Simulation summary

ωB97M-V/SMD//B3LYP-D4 with no outer waters and a literature proton hydration energy gives H⁺ release from H2S2O3 forming HS2O3⁻ in aqueous medium (ligand, in any protonation state: thiosulfate) (remark: this method missed its lab check; the method's mean absolute error on like measurements is 3.0 log units) a pKa (25 °C) of -11.9 and a standard free energy of reaction (ΔG°_r, 25 °C) of -68.0 kJ/mol. DLPNO-CCSD(T)/CBS//B3LYP-D4 plus ωB97M-V/SMD solvation with no outer waters and a literature proton hydration energy gives the aqueous deprotonation reaction [Cd(H2PO4)(H2O)5]⁺ → [Cd(HPO4)(H2O)5] + H⁺ (ligand, in any protonation state: phosphate) (remark: the same calculation in ωB97M-V/SMD missed its lab check; the method's mean absolute error on like measurements is 4.4 log units) a pKa (25 °C) of 8.2. PBE0-D3(BJ)/SMD//B3LYP-D4 with no outer waters and a literature proton hydration energy gives [WO(OH)4(H2O)]⁻ = [WO(OH)5]²⁻ + H⁺ (aqueous) (remark: the same calculation in ωB97M-V/SMD missed its lab check; the method's mean absolute error on like measurements is 4.1 log units) a pKa (25 °C) of 19.0. PBE0-D3(BJ)/SMD//B3LYP-D4 with no outer waters and a literature proton hydration energy gives H⁺ release from C2H7NO forming C2H6NO⁻ in aqueous medium (ligand, in any protonation state: ethanolamine) (remark: the same calculation in ωB97M-V/SMD missed its lab check; the method's mean absolute error on like measurements is 3.8 log units) a pKa (25 °C) of 26.2. LC-ωPBE-D3(BJ)/SMD//B3LYP-D4 with no outer waters and a literature proton hydration energy predicts that the formation of the [MoO2(C6H4O2)(OH)(H2O)]⁻ anion by H⁺ release from aqueous [MoO2(C6H5O2)(OH)(H2O)] (ligand, in any protonation state: catecholate) (remark: the same calculation in ωB97M-V/SMD missed its lab check; the method's mean absolute error on like measurements is 4.1 log units) has a pKa (25 °C) of 1.2. ωB97M-V/C-PCM//B3LYP-D4 with no outer waters and a literature proton hydration energy predicts that the formation of the [Ti(C3H2O4)(OH)3(H2O)]⁻ anion by H⁺ release from aqueous [TiO(C3H2O4)(H2O)3] (ligand, in any protonation state: malonate) (remark: the same calculation in ωB97M-V/SMD missed its lab check) has a pKa (25 °C) of -2.1. ωB97M-V/SMD//B3LYP-D4 with 12 explicit outer waters gives the aqueous equilibrium CH4N5⁺ ⇌ CH3N5 + H⁺ (ligand, in any protonation state: 5-aminotetrazolate) (remark: the method's mean absolute error on like measurements is 1.1 log units; a structure keeps a stray imaginary mode) a pKa (25 °C) of 0.5 and a standard free energy of reaction (ΔG°_r, 25 °C) of 3.0 kJ/mol. ωB97M-V/SMD//B3LYP-D4 with no outer waters and a literature proton hydration energy predicts that the aqueous equilibrium [Mg(NH3)(H2O)5]²⁺ ⇌ [Mg(NH3)(OH)(H2O)4]⁺ + H⁺ (remark: this method missed its lab check; the method's mean absolute error on like measurements is 4.1 log units) has a pKa (25 °C) of 10.3 and a standard free energy of reaction (ΔG°_r, 25 °C) of 59.0 kJ/mol. ωB97M-V/SMD//B3LYP-D4 with no outer waters and a literature proton hydration energy predicts that the aqueous equilibrium [VO(OH)3] ⇌ [VO2(OH)2]⁻ + H⁺ (remark: this method missed its lab check; the method's mean absolute error on like measurements is 4.1 log units) has a pKa (25 °C) of 1.5 and a standard free energy of reaction (ΔG°_r, 25 °C) of 8.8 kJ/mol. PBE0-D3(BJ)/SMD//B3LYP-D4 with 12 explicit outer waters predicts that the acid dissociation [TiCl(OH)(H2O)4]²⁺ ⇌ [TiOCl(H2O)4]⁺ + H⁺ in water (remark: the same calculation in ωB97M-V/SMD missed its lab check; the method's mean absolute error on like measurements is 2.2 log units) has a pKa (25 °C) of -3.3. PBE0-D3(BJ)/SMD//B3LYP-D4 with 12 explicit outer waters predicts that the aqueous equilibrium [Cu(C2H4NO2)(H2O)] ⇌ [Cu(C2H4NO2)(OH)]⁻ + H⁺ (ligand, in any protonation state: glycinate) (remark: the same calculation in ωB97M-V/SMD missed its lab check; the method's mean absolute error on like measurements is 2.2 log units) has a pKa (25 °C) of 7.7. ωB97M-V/SMD//B3LYP-D4 with no outer waters and a literature proton hydration energy predicts that H⁺ release from C7H6N2 forming C7H5N2⁻ in aqueous medium (ligand, in any protonation state: benzimidazole) (remark: this method missed its lab check; the method's mean absolute error on like measurements is 3.0 log units) has a pKa (25 °C) of 15.2 and a standard free energy of reaction (ΔG°_r, 25 °C) of 86.6 kJ/mol. r²SCAN-D4/SMD//B3LYP-D4 with no outer waters and a literature proton hydration energy predicts that the acid dissociation [In(C5H7O2)(H2O)4]²⁺ ⇌ [In(C5H7O2)(OH)(H2O)3]⁺ + H⁺ in water (ligand, in any protonation state: acetylacetonate) (remark: the same calculation in ωB97M-V/SMD missed its lab check; the method's mean absolute error on like measurements is 4.0 log units; a structure keeps a stray imaginary mode) has a pKa (25 °C) of 1.2. LC-ωPBE-D3(BJ)/SMD//B3LYP-D4 with no outer waters and a literature proton hydration energy gives the dissociation of protonated C2H3N3 in water (C2H4N3⁺ ⇌ C2H3N3 + H⁺) (ligand, in any protonation state: 1,2,4-triazole) (remark: the same calculation in ωB97M-V/SMD missed its lab check; the method's mean absolute error on like measurements is 3.8 log units) a pKa (25 °C) of 2.1. r²SCAN-D4/SMD//B3LYP-D4 with no outer waters and a literature proton hydration energy predicts that the formation of the [GeCl2(OH)3]⁻ anion by H⁺ release from aqueous [GeCl2(OH)2(H2O)] (remark: the same calculation in ωB97M-V/SMD missed its lab check; the method's mean absolute error on like measurements is 4.0 log units) has a pKa (25 °C) of -2.6. ωB97M-V/SMD//B3LYP-D4 with 12 explicit outer waters gives the solution-phase equilibrium [Pb(OH)(H2O)4]⁺ ⇄ [Pb(OH)2(H2O)2] + H⁺ + H2O (solvent: water) (remark: this method missed its lab check; the method's mean absolute error on like measurements is 1.6 log units) a pKa (25 °C) of 9.6 and a standard free energy of reaction (ΔG°_r, 25 °C) of 54.6 kJ/mol.